First-principles data

bcc Mo asymmetric Σ75 (3 -4 0)/(2 -11 10) GB, 52.2° misorientation, with interstitial N, site ranked 1 of 147 from the most stable by a learned potential, 0.67 solute atoms per nm² / RPBE (remark: not checked against measurements) / E_seg relative to the most stable site in bulk Mo (negative if bound) -1.94 eV